Simulation summary

According to DFT (PBEsol), ordered InSe0.5S0.5 in Pmn2_1 has an electron effective mass of 0.21 m_e. According to DFT (PBE), a neutral H interstitial in Al2Ir in P4/mmm (24-atom cell) has a largest displacement of a host atom of 0.172 Å. According to DFT (PBEsol), a neutral Se vacancy defect (VSe) (site 1 of 4) in NbW3Se8 in Pmm2 (calculated in a cell of 24 atoms) has a density of states N(E) averaged over approximately EF ± 0.4 eV of 0.198 states/eV per atom. According to DFT-LDA, TiN in I4/mmm (under -4.5% of biaxial strain in the (001) plane) has a density of states N(E) averaged over approximately EF ± 0.4 eV of 0.352 states/eV per atom. According to PET-MAD-S 1.6 (machine-learned potential), Rb2PdAgF6 in I4/mmm has a C44 of 13.90 GPa. According to PW91, a SrCa2F6(10-10) slab in P-3m1 (6.8 Å thick layer) has a computed minimum direct band gap of 6.469 eV. At the PBE+D3(BJ) level, ordered Sb2S1.5Se0.5Te in Pm shows an avg. interlayer spacing of 9.454 Å. According to r2SCAN meta-GGA, a Ti3NbAl2C2(11-20) slab in P3m1 (7.7 Å thick layer) (remark: doubtful: it includes the strain energy of another functional's geometry) has a surface energy σ of 2.62 J m-2. At the DFT-LDA level, K4IrO4 in I4/m shows a largest on-site spin moment of 1.535 Bohr magnetons. According to r2SCAN meta-GGA, a neutral C vacancy defect (VC) in cubic dititanium carbide (calculated in a cell of 24 atoms) has a density of states N(E) averaged over approximately EF ± 0.4 eV of 0.673 states/eV per atom. At the DFT (PBEsol) level, a CaF2-type cobalt disilicide(1 1 1) slab (9.2 Å thick layer) shows a density of states N(E) averaged over approximately EF ± 0.2 eV of 0.663 states/eV per atom. According to PET-OMAD-S (machine-learned potential), the (11-20) surface of molybdenum phosphide (MoP) in P-6m2 (8.1 Å thick layer) has a surface energy σ of 2.56 J m-2. According to DFT-LDA, GeNiSi in F-43m has a density of states N(E) averaged over approximately EF ± 0.2 eV of 0.326 states/eV per atom and an average vF of 7.718 10⁵ m/s. At the r²SCAN+D3(BJ)-ATM level, a chalcopyrite copper aluminum diselenide(1 1 0) slab in I-42d (4.0 Å thick layer) shows an electron affinity (EA) of 3.09 eV. According to SevenNet-l3i5 (machine-learned potential), a neutral Mg-on-Zn antisite in Mg2ZnO3 in I4/mmm (under +0.75% of biaxial strain in the (001) plane, 30-atom cell, from the pure elements) has a ΔEf of -2.80 eV. According to rev-vdW-DF2, ordered HfTe0.5Se1.5 in P-3m1 has a density of states N(E) averaged over approximately EF ± 0.4 eV of 0.123 states/eV per atom. At the HSEsol level, a beta-silicon nitride(0001) slab (7.3 Å thick layer) shows a computed minimum direct band gap of 3.148 eV. In experiments on bulk Si3N4 (γ, spinel, Fd-3m), the band gap is 5.05 eV (direct). According to r2SCAN meta-GGA, a neutral Cd vacancy defect (VCd) (site 1 of 2) in ordered Ba0.5Sr0.5Cd2P2 in C2/m (30 atoms per supercell, pure elements as reference) has a ΔEf of 2.56 eV. At the DFT (PBEsol) level, a Cu2Al3(0001) slab in P-3m1 (5.0 Å thick layer) (remark: doubtful) shows a density of states N(E) averaged over approximately EF ± 0.2 eV of 0.429 states/eV per atom. According to DFT-LDA, a neutral Sn vacancy defect (VSn) (next to 3 Ge and 1 Si) in ordered Sn0.2Si0.1Ge0.7 in Cm (30 atoms per supercell, pure elements as reference) (remark: doubtful: it includes the strain energy of another functional's geometry) has a ΔEf of 3.12 eV. At the HSE06@PBE level, an α-quartz germanium dioxide(0001) slab (5.7 Å thick layer) shows a computed band gap of 3.61 eV. Experimentally, bulk GeO2 (hexagonal, quartz type, P3121) has a band gap of 6.6 eV. At the HSE06 hybrid DFT level, an ultrathin sheet of Sn3S2Te3Se (remark: doubtful) shows an electron affinity (EA) of 5.18 eV. According to MACE-MPA-0 (machine-learned potential), ordered Hf0.6Zr0.4N in R-3m has an incompressibility of 267 GPa. According to HSE06@PBE, a neutral Ge vacancy defect (VGe) (site 2 of 2) in a sheet of GeAsSe (calculated in a cell of 24 atoms) has an electron affinity (EA) of 4.14 eV.